{"formula": "InGaZnO4 (amorphous, low density, 5.53 g/cm³)", "case": "In atom (bonded to 5 O at 2.08 to 2.17 Å), defect-free, quenched sample 6", "xc": "HSE06 on r²SCAN geometries", "remark": "such values missed their lab check, which had only other elements; a learned potential made the glass; the sign means little, as η is near 1", "quadrupole coupling C_Q of ¹¹⁵In [MHz]": 135}